DFT results

[r2SCAN molecular dynamics] boron nitride (BN) (space group F-43m, cubic), N primary knock-on atom (PKA), 29.7 eV transferred to an atom coordinated to 4 B, single event, 184 atoms per cell, 0 K, initial momentum along [0.17 -1 0.01], 48° off the direction to a bonded atom, N lying 3.6 Å downrange at a lateral offset of 0.6 Å: E_pot(t = 26.17 fs) − E_pot(perfect crystal) = 25.92 eV, E_pot(t = 40.4 fs) − E_pot(perfect crystal) = 24.76 eV, E_pot(t = 58.54 fs) − E_pot(perfect crystal) = 21.12 eV, E_pot(t = 88.59 fs) − E_pot(perfect crystal) = 21.21 eV, E_pot(t = 130.35 fs) − E_pot(perfect crystal) = 20.87 eV
[r2SCAN meta-GGA] WS2, recoiling W atom, 2H polytype, bonded to 6 S, 150-atom cell at 0 K, at r2SCAN+rVV10's lattice, kicked along [-1 0.52 0.48 0.11], 36° from pointing at a bonded neighbour, on a line that passes 0.9 Å from the W atom 3.0 Å ahead, one trajectory after a recoil of 35.7 eV (remark: not checked against measurements): maximum potential energy along the trajectory relative to the perfect crystal = 26.64 eV